At the scalar-relativistic PBE0 level, an isolated pair of neutral Al and W atoms (lowest electronic state found, spin-unrestricted) (remark: unlike r2SCAN's) shows a number of excess majority-spin electrons at a distance of 0.7 Å of 3.
According to scalar-relativistic ωB97M-V, a pair of neutral Si atoms in vacuum (lowest electronic state found, spin-unrestricted) (remark: unlike r2SCAN's) has a number of excess majority-spin electrons at a distance of 0.125 Å of 2.
According to scalar-relativistic LDA, an isolated pair of neutral Zr and Sb atoms (lowest electronic state found, spin-unrestricted) (remark: unlike r2SCAN's) has a number of excess majority-spin electrons at a distance of 0.35 Å of 1 and a number of excess majority-spin electrons at a distance of 1.8 Å of 1.
At the scalar-relativistic LDA level, a single gas-phase pair of neutral Kr and Zr atoms (lowest electronic state found, spin-unrestricted) (remark: unlike r2SCAN's) shows a number of excess majority-spin electrons at a distance of 1.3 Å of 2, a number of excess majority-spin electrons at a distance of 1.4 Å of 2, a number of excess majority-spin electrons at a distance of 1.5 Å of 2, a number of excess majority-spin electrons at a distance of 1.6 Å of 2, a number of excess majority-spin electrons at a distance of 2.2 Å of 2 and a number of excess majority-spin electrons at a distance of 2.4 Å of 2.
According to scalar-relativistic r2SCAN, a single gas-phase pair of neutral In and Sb atoms (lowest electronic state found, spin-unrestricted) has a number of excess majority-spin electrons at a distance of 2.6 Å of 2.
At the scalar-relativistic r2SCAN level, a single gas-phase pair of neutral Li and Be atoms (lowest electronic state found, spin-unrestricted) shows a number of excess majority-spin electrons at a distance of 2 Å of 1 and a number of excess majority-spin electrons at a distance of 2.2 Å of 1.
According to scalar-relativistic r2SCAN, an isolated pair of neutral Cu and Cs atoms (lowest electronic state found, spin-unrestricted) has a number of excess majority-spin electrons at a distance of 0.9 Å of 0.00, a number of excess majority-spin electrons at a distance of 1 Å of 0.00, a number of excess majority-spin electrons at a distance of 1.1 Å of 0.00, a number of excess majority-spin electrons at a distance of 1.2 Å of 0.00, a number of excess majority-spin electrons at a distance of 1.3 Å of 0.00 and a number of excess majority-spin electrons at a distance of 1.4 Å of 0.00.
At the scalar-relativistic CCSD(T) level, a single gas-phase pair of neutral Ge and Tl atoms (lowest electronic state found, spin-unrestricted) (remark: unlike r2SCAN's) shows a number of excess majority-spin electrons at a distance of 2 Å of 1.
At the scalar-relativistic LDA level, a single gas-phase pair of neutral Fe and Kr atoms (lowest electronic state found, spin-unrestricted) (remark: unlike r2SCAN's) shows a number of excess majority-spin electrons at a distance of 0.4 Å of 2 and a number of excess majority-spin electrons at a distance of 1.8 Å of 2.
According to scalar-relativistic r2SCAN, a single gas-phase pair of neutral Se and Sr atoms (lowest electronic state found, spin-unrestricted) has a number of excess majority-spin electrons at a distance of 1.4 Å of 0.00, a number of excess majority-spin electrons at a distance of 1.5 Å of 2, a number of excess majority-spin electrons at a distance of 1.6 Å of 2, a number of excess majority-spin electrons at a distance of 1.8 Å of 0.00, a number of excess majority-spin electrons at a distance of 2 Å of 0.00 and a number of excess majority-spin electrons at a distance of 2.2 Å of 0.00.
At the scalar-relativistic r2SCAN level, an isolated pair of neutral Pd and Ta atoms (lowest electronic state found, spin-unrestricted) shows a number of excess majority-spin electrons at a distance of 0.4 Å of 3, a number of excess majority-spin electrons at a distance of 0.45 Å of 5, a number of excess majority-spin electrons at a distance of 0.5 Å of 5, a number of excess majority-spin electrons at a distance of 0.6 Å of 5, a number of excess majority-spin electrons at a distance of 0.7 Å of 5 and a number of excess majority-spin electrons at a distance of 0.9 Å of 3.
According to scalar-relativistic ωB97M-V, a single gas-phase pair of neutral Pd and Tl atoms (lowest electronic state found, spin-unrestricted) (remark: unlike r2SCAN's) has a number of excess majority-spin electrons at a distance of 0.5 Å of 3.
At the scalar-relativistic CCSD(T) level, an isolated pair of neutral Al and Cr atoms (lowest electronic state found, spin-unrestricted) (remark: unlike r2SCAN's) shows a number of excess majority-spin electrons at a distance of 0.3 Å of 3.
At the scalar-relativistic PBE0 level, an isolated pair of neutral Li and Ar atoms (lowest electronic state found, spin-unrestricted) (remark: unlike r2SCAN's) shows a number of excess majority-spin electrons at a distance of 0.05 Å of 1 and a number of excess majority-spin electrons at a distance of 0.125 Å of 1.
According to scalar-relativistic r2SCAN, an isolated pair of neutral C and Xe atoms (lowest electronic state found, spin-unrestricted) has a number of excess majority-spin electrons at a distance of 1 Å of 2, a number of excess majority-spin electrons at a distance of 1.1 Å of 2, a number of excess majority-spin electrons at a distance of 1.2 Å of 2, a number of excess majority-spin electrons at a distance of 1.3 Å of 2, a number of excess majority-spin electrons at a distance of 1.4 Å of 2 and a number of excess majority-spin electrons at a distance of 1.5 Å of 2.
According to scalar-relativistic r2SCAN, a single gas-phase pair of neutral Be and Fe atoms (lowest electronic state found, spin-unrestricted) has a number of excess majority-spin electrons at a distance of 0.35 Å of 0.00, a number of excess majority-spin electrons at a distance of 0.4 Å of 0.00, a number of excess majority-spin electrons at a distance of 0.45 Å of 0.00, a number of excess majority-spin electrons at a distance of 0.5 Å of 0.00, a number of excess majority-spin electrons at a distance of 0.6 Å of 0.00 and a number of excess majority-spin electrons at a distance of 0.7 Å of 0.00.
At the scalar-relativistic r2SCAN level, a single gas-phase pair of neutral Mn and Rb atoms (lowest electronic state found, spin-unrestricted) shows a number of excess majority-spin electrons at a distance of 1.2 Å of 2, a number of excess majority-spin electrons at a distance of 1.3 Å of 2, a number of excess majority-spin electrons at a distance of 1.5 Å of 2, a number of excess majority-spin electrons at a distance of 1.6 Å of 2, a number of excess majority-spin electrons at a distance of 1.8 Å of 4 and a number of excess majority-spin electrons at a distance of 2 Å of 4.
At the scalar-relativistic r2SCAN level, a single gas-phase pair of neutral He and Tc atoms (lowest electronic state found, spin-unrestricted) shows a number of excess majority-spin electrons at a distance of 0.07 Å of 1, a number of excess majority-spin electrons at a distance of 0.1 Å of 3, a number of excess majority-spin electrons at a distance of 0.125 Å of 3, a number of excess majority-spin electrons at a distance of 0.15 Å of 3, a number of excess majority-spin electrons at a distance of 0.2 Å of 3 and a number of excess majority-spin electrons at a distance of 0.25 Å of 3.
At the scalar-relativistic LDA level, a single gas-phase pair of neutral Ga and Zr atoms (lowest electronic state found, spin-unrestricted) (remark: unlike r2SCAN's) shows a number of excess majority-spin electrons at a distance of 0.3 Å of 1 and a number of excess majority-spin electrons at a distance of 2 Å of 1.
At the scalar-relativistic CCSD(T) level, a single gas-phase pair of neutral N and Ca atoms (lowest electronic state found, spin-unrestricted) (remark: unlike r2SCAN's) shows a number of excess majority-spin electrons at a distance of 0.15 Å of 1, a number of excess majority-spin electrons at a distance of 0.2 Å of 1 and a number of excess majority-spin electrons at a distance of 0.25 Å of 1.
At the scalar-relativistic r2SCAN level, a single gas-phase pair of neutral Zn and Zr atoms (lowest electronic state found, spin-unrestricted) shows a number of excess majority-spin electrons at a distance of 2.2 Å of 4, a number of excess majority-spin electrons at a distance of 2.4 Å of 4 and a number of excess majority-spin electrons at a distance of 2.6 Å of 4.
According to scalar-relativistic r2SCAN, a single gas-phase pair of neutral Na and Te atoms (lowest electronic state found, spin-unrestricted) has a number of excess majority-spin electrons at a distance of 1.3 Å of 1, a number of excess majority-spin electrons at a distance of 1.4 Å of 1, a number of excess majority-spin electrons at a distance of 1.5 Å of 1, a number of excess majority-spin electrons at a distance of 1.6 Å of 1, a number of excess majority-spin electrons at a distance of 1.8 Å of 1 and a number of excess majority-spin electrons at a distance of 2 Å of 1.
At the scalar-relativistic PBE0 level, a single gas-phase pair of neutral Mo and Ir atoms (lowest electronic state found, spin-unrestricted) (remark: unlike r2SCAN's) shows a number of excess majority-spin electrons at a distance of 0.35 Å of 3 and a number of excess majority-spin electrons at a distance of 0.45 Å of 5.
At the scalar-relativistic r2SCAN level, an isolated pair of neutral Sc and Sb atoms (lowest electronic state found, spin-unrestricted) shows a number of excess majority-spin electrons at a distance of 1.2 Å of 2, a number of excess majority-spin electrons at a distance of 1.3 Å of 2, a number of excess majority-spin electrons at a distance of 1.4 Å of 2, a number of excess majority-spin electrons at a distance of 1.5 Å of 2, a number of excess majority-spin electrons at a distance of 2 Å of 0.00 and a number of excess majority-spin electrons at a distance of 2.2 Å of 0.00.
At the scalar-relativistic Hartree-Fock level, an isolated pair of neutral Br and Os atoms (lowest electronic state found, spin-unrestricted) (remark: unlike r2SCAN's) shows a number of excess majority-spin electrons at a distance of 1.1 Å of 3, a number of excess majority-spin electrons at a distance of 1.4 Å of 3, a number of excess majority-spin electrons at a distance of 2 Å of 5 and a number of excess majority-spin electrons at a distance of 2.2 Å of 5.
At the scalar-relativistic CCSD(T) level, Ti (free atom, neutral) (lowest spin-unrestricted state found) shows a net number of unpaired spins of 2.
According to scalar-relativistic LDA, an isolated pair of neutral Ar and I atoms (lowest electronic state found, spin-unrestricted) (remark: unlike r2SCAN's) has a number of excess majority-spin electrons at a distance of 0.6 Å of 1.
At the scalar-relativistic r2SCAN level, a single gas-phase pair of neutral F and Tl atoms (lowest electronic state found, spin-unrestricted) shows a number of excess majority-spin electrons at a distance of 0.25 Å of 2, a number of excess majority-spin electrons at a distance of 0.3 Å of 2, a number of excess majority-spin electrons at a distance of 0.35 Å of 2, a number of excess majority-spin electrons at a distance of 0.4 Å of 2, a number of excess majority-spin electrons at a distance of 0.45 Å of 2 and a number of excess majority-spin electrons at a distance of 0.5 Å of 2.
At the scalar-relativistic PBE0 level, a single gas-phase pair of neutral C and O atoms (lowest electronic state found, spin-unrestricted) (remark: unlike r2SCAN's) shows a number of excess majority-spin electrons at a distance of 0.25 Å of 0.00.
According to scalar-relativistic r2SCAN, an isolated pair of neutral B and O atoms (lowest electronic state found, spin-unrestricted) has a number of excess majority-spin electrons at a distance of 0.05 Å of 1, a number of excess majority-spin electrons at a distance of 0.07 Å of 1, a number of excess majority-spin electrons at a distance of 0.1 Å of 1, a number of excess majority-spin electrons at a distance of 0.125 Å of 1, a number of excess majority-spin electrons at a distance of 0.15 Å of 1 and a number of excess majority-spin electrons at a distance of 0.2 Å of 1.
According to scalar-relativistic MP2, a single gas-phase pair of neutral C and Nb atoms (lowest electronic state found, spin-unrestricted) (remark: unlike r2SCAN's) has a number of excess majority-spin electrons at a distance of 0.45 Å of 1 and a number of excess majority-spin electrons at a distance of 0.5 Å of 1.
According to scalar-relativistic r2SCAN, a single gas-phase pair of neutral Cl and Cu atoms (lowest electronic state found, spin-unrestricted) has a number of excess majority-spin electrons at a distance of 0.5 Å of 0.00, a number of excess majority-spin electrons at a distance of 0.6 Å of 0.00, a number of excess majority-spin electrons at a distance of 0.7 Å of 0.00, a number of excess majority-spin electrons at a distance of 0.8 Å of 0.00, a number of excess majority-spin electrons at a distance of 0.9 Å of 0.00 and a number of excess majority-spin electrons at a distance of 1 Å of 0.00.